{"compound": "tetragonal Cs2Li4SrGe16Si8P24", "space_group": "P4/m, No. 83", "method": "r2SCAN+rVV10", "E_form [eV per atom]": -0.27}
{"compound": "tetragonal HgInGaS4", "space_group": "I-4, No. 82", "method": "HSE06+D3", "E_form [eV per atom]": -0.63}
{"compound": "tetragonal Zr8RuRh3Cu4Sn8", "space_group": "P-4, No. 81", "method": "DFT-r2SCAN", "E_form [eV per atom]": -0.65}
{"compound": "orthorhombic NaGaTe2", "space_group": "Fdd2, No. 43", "method": "r2SCAN+rVV10", "E_form [eV per atom]": -0.69}
{"compound": "orthorhombic AlIr2O6", "space_group": "Pbcn, No. 60", "method": "DFT-r2SCAN", "E_form [eV per atom]": -1.46}
{"compound": "monoclinic Ni15CrSi8O32", "space_group": "C2/m, No. 12", "method": "r2SCAN+U", "E_form [eV per atom]": -2.06}
{"compound": "orthorhombic Ag2Al2HTe4", "space_group": "I222, No. 23", "system": "nonmagnetic calculation", "method": "r2SCAN+rVV10", "E_form [eV per atom]": -0.20}
{"compound": "cubic KSrIrTaO6", "space_group": "F-43m, No. 216", "method": "DFT-r2SCAN", "E_form [eV per atom]": -2.38}
{"compound": "orthorhombic Fe2NiAl3", "space_group": "Pmmm, No. 47", "method": "DFT-r2SCAN", "E_form [eV per atom]": -0.36}
{"compound": "orthorhombic Zr3FeN", "space_group": "Cmcm, No. 63", "method": "DFT-r2SCAN", "E_form [eV per atom]": -0.84}
{"compound": "hexagonal Cs2Ba", "space_group": "P63/mmc, No. 194", "method": "r2SCAN+rVV10", "E_form [eV per atom]": 0.08}
{"compound": "Cu3PSe3S", "space_group": "Pmn21", "method": "DFT-r2SCAN", "E_form [eV per atom]": -0.25}
{"compound": "BaCu2O4", "space_group": "Pnma", "method": "DFT-r2SCAN", "E_form [eV per atom]": -1.41}
{"compound": "tetragonal Mg5Rh4Hg2", "space_group": "I4/mmm, No. 139", "method": "DFT-r2SCAN", "E_form [eV per atom]": -0.40}
{"compound": "InAl3Sb4", "space_group": "P3m1", "method": "DFT-r2SCAN", "E_form [eV per atom]": -0.24}
{"compound": "rhombohedral PbV2O7", "space_group": "R-3c, No. 167", "method": "r2SCAN+U", "E_form [eV per atom]": -1.93}
{"compound": "Ba2Si2Te", "space_group": "I-42d", "method": "DFT-r2SCAN", "E_form [eV per atom]": -0.95}
{"compound": "monoclinic Pb3HgRu4O14", "space_group": "C2, No. 5", "method": "DFT-r2SCAN", "E_form [eV per atom]": -1.12}
{"compound": "monoclinic Mo4SiB4", "space_group": "C2, No. 5", "system": "nonmagnetic calculation", "method": "DFT-r2SCAN", "E_form [eV per atom]": -0.41}
{"compound": "triclinic K16Cd8OTe15", "space_group": "P-1, No. 2", "method": "r2SCAN+rVV10", "E_form [eV per atom]": -1.04}
{"compound": "Zr6RuTe2", "space_group": "P-62m", "method": "DFT-r2SCAN", "E_form [eV per atom]": -0.66}
{"compound": "CuAl2Hf2N5", "space_group": "R-3m", "method": "DFT-r2SCAN", "E_form [eV per atom]": -1.47}
{"compound": "monoclinic BCN", "space_group": "Pm, No. 6", "method": "r2SCAN+rVV10", "E_form [eV per atom]": -0.83}
{"compound": "orthorhombic Ni13Ir3", "space_group": "Amm2, No. 38", "method": "DFT-r2SCAN", "E_form [eV per atom]": 0.02}
{"compound": "monoclinic Sr2CdS3", "space_group": "P2/m, No. 10", "method": "r2SCAN+rVV10", "E_form [eV per atom]": -1.85}
{"compound": "tetragonal Pt2HgGa", "space_group": "P4/mmm, No. 123", "method": "DFT-r2SCAN", "E_form [eV per atom]": -0.36}
{"compound": "rhombohedral Ba9Pd6N2", "space_group": "R-3, No. 148", "method": "DFT-r2SCAN", "E_form [eV per atom]": -0.54}
{"compound": "hexagonal Ti3N", "space_group": "P63/mmc, No. 194", "method": "DFT-r2SCAN", "E_form [eV per atom]": -1.02}
{"compound": "alpha-Al4SiC4", "method": "r2SCAN+rVV10", "E_form [eV per atom]": -0.20}
{"compound": "cubic Zr2RuSb2", "space_group": "Pn-3m, No. 224", "method": "DFT-r2SCAN", "E_form [eV per atom]": -0.48}
{"compound": "Ge12O3N14", "space_group": "Cm", "method": "r2SCAN+rVV10", "E_form [eV per atom]": -0.45}
{"compound": "monoclinic Ca6Sc15Th2HfO32", "space_group": "Pm, No. 6", "method": "DFT-r2SCAN", "E_form [eV per atom]": -3.60}